{"formula": "VHfSe4", "sg": "P2/m", "xc": "DFT-LDA", "net moment [μB per atom]": 0.2}
{"formula": "ordered Ba0.5Sr0.5ZrO3", "sg": "Amm2", "xc": "DFT-LDA", "calculated smallest direct gap [eV]": 3.463}
{"formula": "ordered Ga0.5Al0.5P0.5Sb0.5", "sg": "Pmm2", "case": "with the lattice vectors of GaAlAsSb", "xc": "DFT (PBE)", "shear modulus (Hill average) [GPa]": 34.27, "Young's modulus (Hill average) [GPa]": 81.68}
{"formula": "alpha-Ti", "sg": "P63/mmc", "case": "+1.6% biaxial strain in the (0001) plane", "xc": "DFT-LDA", "lowest optical phonon at the zone centre (negative if imaginary) [cm⁻¹]": 123.9}